Calculated properties

CoAu2In2 (P3m1), Ga substituting for Au (11-fold site), 1 in 12 by DFT-PBEsol => density of states within about 0.4 eV of the Fermi level 0.737 states/eV per atom, largest spin moment on one atom 1.049 μB
Ag4TeO5 (I4/m) by DFT-r2SCAN (remark: doubtful) => energy of formation -0.53 eV per atom
indium telluride In3Te (Pnma), (0 0 1) face, slab thickness = 9.7 Å by OFR2 (remark: doubtful: it includes the strain energy of another functional's geometry) => surface energy 0.30 J/m²
cesium magnesium tin telluride Cs2MgSnTe4 (I-42m) by DFT-HSE06 => volume 40.5 Å³ per atom
lithium barium niobium oxide LiBa3Nb2O9 (P-3m1), neutral Li-on-Ba antisite (LiBa) (site 1 of 2), 45-atom supercell, elemental reference states by optB86b-vdW (remark: doubtful: it includes the strain energy of another functional's geometry) => defect formation energy 5.31 eV
CoPt9Sn2 intermetallic (P4/mmm) by DFT-r2SCAN (remark: not the ground state) => lattice constant a 3.975 Å, lattice constant c 11.95 Å
Ba2N6BrCl (Pm) by MACE-MPA-0 (machine-learned potential) => bulk modulus 43 GPa
Sc2FePt intermetallic (P4/mmm), (1 1 0) face, slab thickness = 11.2 Å by mBEEF => density of states within about 0.2 eV of the Fermi level 0.651 states/eV per atom, spin polarisation near the Fermi level -8.54 %, largest spin moment on one atom 2.692 μB
rubidium potassium manganese fluoride RbK2Mn2F7 (I4/mmm), Al atom occupying a Mn lattice site (AlMn), substituted fraction x = 1/4 by SCAN+rVV10 (remark: not the ground state; doubtful: it includes the strain energy of another functional's geometry) => substitution energy -0.44 eV
PtAg intermetallic (Pmmn), (0 1 0) face, slab thickness = 4.7 Å by HSEsol+SOC (remark: doubtful: it includes the strain energy of another functional's geometry) => surface energy 1.41 J/m²
Ag4Al3 intermetallic (I4/mmm) by DFT-PBEsol => calculated band gap 0.00 eV
Pt2Si (diplatinum silicide) (P31m), Ta atom occupying a Pt lattice site (TaPt) (11-fold site), substituted fraction x = 1/18 by DFT-PBEsol => lattice constant c 3.636 Å, mean distance from the doped site to its 11 nearest neighbours 2.857 Å, change in volume per atom 1.088 %
Zr2PtGa2 (P4/mbm), (100) surface, 16.2 Å film by HISS => calculated band gap 0.00 eV
palladium zirconium arsenide PdZrAs2, (100) slab, film thickness ~8 Å, plane indexed on the ordered lattice, Zn replacing the outermost Pd atoms by WC => calculated band gap 0.00 eV
At2CLu2 (P-3m1), atomically thin sheet, 3 ML by rev-vdW-DF2 => density of states within about 0.2 eV of the Fermi level 0.102 states/eV per atom
titanium tantalum carbide Ti5Ta3C4 (R3m), neutral missing C atom (VC) (next to 2 Ta and 4 Ti), 24-atom supercell, elemental reference states by DFT-r2SCAN => defect formation energy 2.94 eV